compound, space group, case, theory, remark, result
the Al adatom on Al-terminated D022 Al3Nb(110), -, "ideal cut, lowest-energy termination", PBEsol + transition-state theory with r2SCAN vibrations, the same calculation in r2SCAN missed its lab check on pure metals' adatoms, "log10[D_d (cm²/s)] along [-110] at T = 300 °C -8.7; log10 surface mass diffusivity δD [cm³/s], stoichiometric crystal, [-110] direction, 100 °C -28.1; log10 surface mass diffusivity δD [cm³/s], stoichiometric crystal, [-110] direction, 300 °C -21.2; log10 surface mass diffusivity δD [cm³/s], stoichiometric crystal, [-110] direction, 400 °C -19.3"
Pt-Al compound PtAl, "P2_13, cubic", Pt monovacancy, r2SCAN + transition-state theory with r2SCAN vibrations, this method missed its lab check on diffusion in compounds, "log10 D_d (D_d in cm²/s, diffusivity of the defect itself, T = 300 °C) -21.9"
Ca vacancy defect on the CrB-type CaSi(001) surface terminated by both Ca and Si atoms, -, ideal truncation of the bulk crystal, r2SCAN + transition-state theory with r2SCAN vibrations, this method missed its lab check on pure metals' adatoms; its lowest form is Si vacancy plus Si on Ca's site; a lower path may exist; this ideal face wouldn't be stable in equilibrium; uses lower magnetic states in which it wasn't relaxed, "log10 of the surface-defect hopping diffusivity in cm²/s at 300 °C, transverse to [100] -22.7"
"aluminum adatom on a (001)-oriented, Al/Hf-terminated surface of CrB-structure HfAl", -, ideal truncation of the bulk crystal, RPBE + transition-state theory with r2SCAN vibrations, the same calculation in r2SCAN missed its lab check on pure metals' adatoms; uses lower magnetic states in which it wasn't relaxed; this ideal face wouldn't be stable in equilibrium, log10[D_d (cm²/s)] along [100] at T = 300 °C -5.9
aluminum adatom on the calcium-terminated (100) face of C15-type Al2Ca, -, "bulk-terminated, minimum-surface-energy termination", PBEsol + transition-state theory with r2SCAN vibrations, the same calculation in r2SCAN missed its lab check on pure metals' adatoms; this ideal face wouldn't be stable in equilibrium, "decimal logarithm of the defect diffusivity D_def in cm²/s at 300 °C for the faster of two mutually perpendicular directions in the surface plane -6.9; log₁₀(δD_s in cm³/s) at 100 °C (faster of two orthogonal surface directions, stoichiometric crystal) -24.4; log₁₀(δD_s in cm³/s) at 300 °C (faster of two orthogonal surface directions, stoichiometric crystal) -19.3; log₁₀(δD_s in cm³/s) at 400 °C (faster of two orthogonal surface directions, stoichiometric crystal) -17.9"
Cu adatom on the terminating Al layer of the C2/m CuAl(11-1) slab, -, "lowest-energy (1×1) reconstruction found, cell with β = 125°", r2SCAN + transition-state theory with r2SCAN vibrations, this method missed its lab check on pure metals' adatoms; its lowest form is Cu on Al's site plus Al adatom; a lower form of the defect may exist; this form of the face wouldn't be stable in equilibrium; the path runs obliquely to this direction, "log10 of the surface-defect hopping diffusivity in cm²/s at 300 °C, transverse to [1-10] -6.6; base-10 logarithm of the surface mass-transport coefficient δD in cm³ s⁻¹ across [1-10] at 100 °C, stoichiometric material -24.8; base-10 logarithm of the surface mass-transport coefficient δD in cm³ s⁻¹ across [1-10] at 300 °C, stoichiometric material -19.4; base-10 logarithm of the surface mass-transport coefficient δD in cm³ s⁻¹ across [1-10] at 400 °C, stoichiometric material -17.9"
Pd adatom on the Fe2P-type Pd2Si(10-11) surface with Pd termination, -, "bulk-terminated, minimum-surface-energy termination", RPBE + transition-state theory with r2SCAN vibrations, "the same calculation in r2SCAN missed its lab check on pure metals' adatoms; the vibrations may not be converged with the k-points; the crystal distorts easily, so it may depend on the cell; may be far off, as the crystal is nearly unstable; the path runs obliquely to this direction", "log10 of the surface-defect hopping diffusivity in cm²/s at 300 °C, transverse to [010] -10.2"
the Ir vacancy on fcc Ir(311), -, ideal cut, RPBE + transition-state theory with r2SCAN vibrations, the same calculation in r2SCAN missed its lab check on pure metals' adatoms, "log10[D_d (cm²/s)] along [0-11] at T = 300 °C -17.0; log10 of the surface diffusion coefficient for mass transport times layer thickness, δD_s in cm³/s, along [0-11] at 100 °C -40.4; log10 of the surface diffusion coefficient for mass transport times layer thickness, δD_s in cm³/s, along [0-11] at 300 °C -29.5; log10 of the surface diffusion coefficient for mass transport times layer thickness, δD_s in cm³/s, along [0-11] at 400 °C -26.5"
Al adatom on Al-terminated D023 Al3Zr(112), -, "bulk-terminated, minimum-surface-energy termination", r2SCAN + transition-state theory with r2SCAN vibrations, this method missed its lab check on pure metals' adatoms; may include the magnetism of the slab's underside, "log10 of the surface-defect hopping diffusivity in cm²/s at 300 °C, transverse to [-110] -11.7; base-10 logarithm of the surface mass-transport coefficient δD in cm³ s⁻¹ across [-110] at 100 °C, stoichiometric material -32.1; base-10 logarithm of the surface mass-transport coefficient δD in cm³ s⁻¹ across [-110] at 300 °C, stoichiometric material -23.9; base-10 logarithm of the surface mass-transport coefficient δD in cm³ s⁻¹ across [-110] at 400 °C, stoichiometric material -21.7"
the Al adatom on Al/Ni-terminated CsCl-type NiAl(211), -, ideal cut, RPBE + transition-state theory with r2SCAN vibrations, the same calculation in r2SCAN missed its lab check on pure metals' adatoms, "log10 of the surface-defect hopping diffusivity in cm²/s at 300 °C, transverse to [01-1] -8.5; base-10 logarithm of the surface mass-transport coefficient δD in cm³ s⁻¹ across [01-1] at 100 °C, stoichiometric material -24.0; base-10 logarithm of the surface mass-transport coefficient δD in cm³ s⁻¹ across [01-1] at 300 °C, stoichiometric material -19.0; base-10 logarithm of the surface mass-transport coefficient δD in cm³ s⁻¹ across [01-1] at 400 °C, stoichiometric material -17.6"
Al-Mo compound Al5Mo, "R-3c, rhombohedral", Al self-interstitial, PBEsol + transition-state theory with r2SCAN vibrations, the same calculation in r2SCAN missed its lab check on diffusion in compounds; a lower path may exist, "log10(D_defect,c / cm² s⁻¹) at 300 °C -5.0"
platinum silicide (Pt2Si), "I4/mmm, tetragonal", Pt self-interstitial, r2SCAN + transition-state theory with r2SCAN vibrations, this method missed its lab check on diffusion in compounds, "log10(D_defect,c / cm² s⁻¹) at 300 °C -9.3"
Al adatom on the CsCl-type OsAl(100) surface with Al termination, -, "bulk-terminated, minimum-surface-energy termination", PBEsol + transition-state theory with r2SCAN vibrations, the same calculation in r2SCAN missed its lab check on pure metals' adatoms, "log10[D_defect (cm²/s)] at T = 300 °C -7.3; log10 surface mass diffusivity δD [cm³/s], stoichiometric crystal, 100 °C -34.2; log10 surface mass diffusivity δD [cm³/s], stoichiometric crystal, 300 °C -25.3; log10 surface mass diffusivity δD [cm³/s], stoichiometric crystal, 400 °C -22.8"
Si vacancy defect on the CrB-type ZrSi(001) surface terminated by both Si and Zr atoms, -, ideal truncation of the bulk crystal, RPBE + transition-state theory with r2SCAN vibrations, the same calculation in r2SCAN missed its lab check on pure metals' adatoms; may depend on the cell's size; this ideal face wouldn't be stable in equilibrium, "log10[D_d (cm²/s)] along [100] at T = 300 °C -11.1; log10 surface mass diffusivity δD [cm³/s], stoichiometric crystal, [100] direction, 100 °C -45.7; log10 surface mass diffusivity δD [cm³/s], stoichiometric crystal, [100] direction, 300 °C -33.0; log10 surface mass diffusivity δD [cm³/s], stoichiometric crystal, [100] direction, 400 °C -29.4"
titanium silicide (Ti5Si3), "P6_3/mcm, hexagonal", V_Ti-V_Si divacancy, r2SCAN + transition-state theory with r2SCAN vibrations, this method missed its lab check on diffusion in compounds; uses lower magnetic states in which it wasn't relaxed, "log₁₀(D_d / cm² s⁻¹) of the defect itself at 300 °C, perpendicular to the c axis -20.3"
Zr2Si, I4/mcm, interstitial Zr, r2SCAN + transition-state theory with r2SCAN vibrations, this method missed its lab check on diffusion in compounds; a lower path may exist, "log₁₀(D_d / cm² s⁻¹) of the defect itself at 300 °C, perpendicular to the c axis -5.2"
hafnium silicide (Hf2Si), "I4/mcm, tetragonal", Si_Hf-V_Hf pair, r2SCAN + transition-state theory with r2SCAN vibrations, this method missed its lab check on diffusion in compounds, "log10(D_defect,c / cm² s⁻¹) at 300 °C -19.0"
Al-Hf compound Al3Hf, "I4/mmm, tetragonal", "V_Al-V_Hf divacancy, Al3Ti-type structure", r2SCAN + transition-state theory with r2SCAN vibrations, this method missed its lab check on diffusion in compounds; a lower path may exist, "log10(D_defect,c / cm² s⁻¹) at 300 °C -22.1"
Al vacancy on Al-terminated θ-CuAl2(110), -, most stable of the surface-atom displacements tried in the original surface cell, PBEsol + transition-state theory with r2SCAN vibrations, the same calculation in r2SCAN missed its lab check on pure metals' adatoms; the path runs obliquely to this direction, "log10[D_d (cm²/s)] along [1-11] at T = 300 °C -9.2; log10 surface mass diffusivity δD [cm³/s], stoichiometric crystal, [1-11] direction, 100 °C -27.8; log10 surface mass diffusivity δD [cm³/s], stoichiometric crystal, [1-11] direction, 300 °C -21.8; log10 surface mass diffusivity δD [cm³/s], stoichiometric crystal, [1-11] direction, 400 °C -20.2"
the Sc vacancy on Al-terminated L12 Al3Sc(210), -, "ideal cut, lowest-energy termination", PBEsol + transition-state theory with r2SCAN vibrations, the same calculation in r2SCAN missed its lab check on pure metals' adatoms; its lowest form is Al vacancy plus Sc vacancy plus Al adatom; a lower form of the defect may exist; this ideal face wouldn't be stable in equilibrium, "log10[D_d (cm²/s)] along [001] at T = 300 °C -23.6; log10 surface mass diffusivity δD [cm³/s], stoichiometric crystal, [001] direction, 100 °C -52.3; log10 surface mass diffusivity δD [cm³/s], stoichiometric crystal, [001] direction, 300 °C -37.0; log10 surface mass diffusivity δD [cm³/s], stoichiometric crystal, [001] direction, 400 °C -32.8"
ruthenium silicide (Ru2Si), "Pnma, orthorhombic", Si_Ru-V_Ru pair, r2SCAN + transition-state theory with r2SCAN vibrations, this method missed its lab check on diffusion in compounds; a lower path may exist, "lg D of the migrating defect in the [100] direction (a axis), D in cm² s⁻¹, 300 °C -15.4"
Ta2Si, I4/mcm, Ta-Si divacancy, PBEsol + transition-state theory with r2SCAN vibrations, the same calculation in r2SCAN missed its lab check on diffusion in compounds, "log10(D_defect,c / cm² s⁻¹) at 300 °C -9.4"
Al vacancy on Al/Lu-terminated C15 Al2Lu(110), -, "bulk-terminated, minimum-surface-energy termination", PBEsol + transition-state theory with r2SCAN vibrations, the same calculation in r2SCAN missed its lab check on pure metals' adatoms; its lowest form is Al vacancy plus Al on Lu's site plus Lu on Al's site; this ideal face wouldn't be stable in equilibrium, "log10[D_d (cm²/s)] along [-110] at T = 300 °C -10.3; log10 surface mass diffusivity δD [cm³/s], stoichiometric crystal, [-110] direction, 100 °C -32.2; log10 surface mass diffusivity δD [cm³/s], stoichiometric crystal, [-110] direction, 300 °C -24.2; log10 surface mass diffusivity δD [cm³/s], stoichiometric crystal, [-110] direction, 400 °C -22.0"
Rh-Al compound RhAl, "Pm-3m, cubic", Rh_Al-V_Al pair, RPBE + transition-state theory with r2SCAN vibrations, the same calculation in r2SCAN missed its lab check on diffusion in compounds, "log10 D_d (D_d in cm²/s, diffusivity of the defect itself, T = 300 °C) -18.6"